First-principles data

[r2SCAN+rVV10] amorphous Si23As11Se58Te8 (remark: a learned potential made the glass): constant-volume specific heat (harmonic approximation, 100 K) = 0.215 kJ/(kg K), constant-volume specific heat (harmonic approximation, 150 K) = 0.262 kJ/(kg K), constant-volume specific heat (harmonic approximation, 200 K) = 0.291 kJ/(kg K), constant-volume specific heat (harmonic approximation, 250 K) = 0.309 kJ/(kg K), constant-volume specific heat (harmonic approximation, 300 K) = 0.320 kJ/(kg K), constant-volume specific heat (harmonic approximation, 400 K) = 0.333 kJ/(kg K)
[r2SCAN+rVV10] amorphous B56Ca38Al6 oxide (remark: a learned potential made the glass): constant-volume specific heat (harmonic approximation, 500 K) = 1.03 kJ/(kg K), constant-volume specific heat (harmonic approximation, 600 K) = 1.09 kJ/(kg K)
[r2SCAN+rVV10] amorphous In2ZnO4 (remark: a learned potential made the glass): constant-volume specific heat (harmonic approximation, 500 K) = 0.446 kJ/(kg K), constant-volume specific heat (harmonic approximation, 600 K) = 0.457 kJ/(kg K)
[r2SCAN+rVV10] amorphous As26Si23Te51 (remark: a learned potential made the glass): constant-volume specific heat (harmonic approximation, 100 K) = 0.183 kJ/(kg K), constant-volume specific heat (harmonic approximation, 150 K) = 0.217 kJ/(kg K), constant-volume specific heat (harmonic approximation, 200 K) = 0.237 kJ/(kg K), constant-volume specific heat (harmonic approximation, 250 K) = 0.248 kJ/(kg K), constant-volume specific heat (harmonic approximation, 300 K) = 0.255 kJ/(kg K), constant-volume specific heat (harmonic approximation, 400 K) = 0.263 kJ/(kg K)
[r2SCAN+rVV10] amorphous Zr24.6Al15.7O33.4N26.3 (remark: a learned potential made the glass): constant-volume specific heat (harmonic approximation, 100 K) = 0.176 kJ/(kg K), constant-volume specific heat (harmonic approximation, 150 K) = 0.285 kJ/(kg K), constant-volume specific heat (harmonic approximation, 200 K) = 0.376 kJ/(kg K), constant-volume specific heat (harmonic approximation, 250 K) = 0.446 kJ/(kg K), constant-volume specific heat (harmonic approximation, 300 K) = 0.499 kJ/(kg K), constant-volume specific heat (harmonic approximation, 400 K) = 0.568 kJ/(kg K)
[r2SCAN+rVV10] amorphous (Nb0.67Ta0.33)2O5 (remark: a learned potential made the glass): constant-volume specific heat (harmonic approximation, 100 K) = 0.168 kJ/(kg K), constant-volume specific heat (harmonic approximation, 150 K) = 0.250 kJ/(kg K), constant-volume specific heat (harmonic approximation, 200 K) = 0.314 kJ/(kg K), constant-volume specific heat (harmonic approximation, 250 K) = 0.362 kJ/(kg K), constant-volume specific heat (harmonic approximation, 300 K) = 0.398 kJ/(kg K), constant-volume specific heat (harmonic approximation, 400 K) = 0.446 kJ/(kg K)
[r2SCAN+rVV10] amorphous Zn56Sn34W10 oxide (remark: a learned potential made the glass): constant-volume specific heat (harmonic approximation, 100 K) = 0.187 kJ/(kg K), constant-volume specific heat (harmonic approximation, 150 K) = 0.268 kJ/(kg K), constant-volume specific heat (harmonic approximation, 200 K) = 0.329 kJ/(kg K), constant-volume specific heat (harmonic approximation, 250 K) = 0.374 kJ/(kg K), constant-volume specific heat (harmonic approximation, 300 K) = 0.408 kJ/(kg K), constant-volume specific heat (harmonic approximation, 400 K) = 0.450 kJ/(kg K)
[r2SCAN+rVV10] amorphous Te-S-P-Ge (33 at.% S, 15 at.% P and 5 at.% Ge, balance Te) (remark: a learned potential made the glass; the alloy has partly unmixed): constant-volume specific heat (harmonic approximation, 100 K) = 0.206 kJ/(kg K), constant-volume specific heat (harmonic approximation, 150 K) = 0.245 kJ/(kg K), constant-volume specific heat (harmonic approximation, 200 K) = 0.267 kJ/(kg K), constant-volume specific heat (harmonic approximation, 250 K) = 0.281 kJ/(kg K), constant-volume specific heat (harmonic approximation, 300 K) = 0.290 kJ/(kg K), constant-volume specific heat (harmonic approximation, 400 K) = 0.301 kJ/(kg K)
[r2SCAN+rVV10] amorphous Se-Ge (45 at.% Ge, balance Se) (remark: a learned potential made the glass): constant-volume specific heat (harmonic approximation, 100 K) = 0.228 kJ/(kg K), constant-volume specific heat (harmonic approximation, 150 K) = 0.272 kJ/(kg K), constant-volume specific heat (harmonic approximation, 200 K) = 0.294 kJ/(kg K), constant-volume specific heat (harmonic approximation, 250 K) = 0.305 kJ/(kg K), constant-volume specific heat (harmonic approximation, 300 K) = 0.311 kJ/(kg K), constant-volume specific heat (harmonic approximation, 400 K) = 0.318 kJ/(kg K)
[r2SCAN+rVV10] amorphous indium gallium tin tungsten oxide (In0.55Ga0.21Sn0.14W0.1O1.72) (remark: a learned potential made the glass): constant-volume specific heat (harmonic approximation, 100 K) = 0.165 kJ/(kg K), constant-volume specific heat (harmonic approximation, 150 K) = 0.240 kJ/(kg K), constant-volume specific heat (harmonic approximation, 200 K) = 0.297 kJ/(kg K), constant-volume specific heat (harmonic approximation, 250 K) = 0.340 kJ/(kg K), constant-volume specific heat (harmonic approximation, 300 K) = 0.371 kJ/(kg K), constant-volume specific heat (harmonic approximation, 400 K) = 0.411 kJ/(kg K)
[r2SCAN+rVV10] amorphous Sb-Te-Ge-Se (26 at.% Te, 10 at.% Ge and 9 at.% Se, balance Sb) (remark: a learned potential made the glass): constant-volume specific heat (harmonic approximation, 500 K) = 0.216 kJ/(kg K), constant-volume specific heat (harmonic approximation, 600 K) = 0.216 kJ/(kg K)
[r2SCAN+rVV10] amorphous Al61P25Si14 oxide (remark: a learned potential made the glass): constant-volume specific heat (harmonic approximation, 100 K) = 0.251 kJ/(kg K), constant-volume specific heat (harmonic approximation, 150 K) = 0.409 kJ/(kg K), constant-volume specific heat (harmonic approximation, 200 K) = 0.546 kJ/(kg K), constant-volume specific heat (harmonic approximation, 250 K) = 0.660 kJ/(kg K), constant-volume specific heat (harmonic approximation, 300 K) = 0.754 kJ/(kg K), constant-volume specific heat (harmonic approximation, 400 K) = 0.892 kJ/(kg K)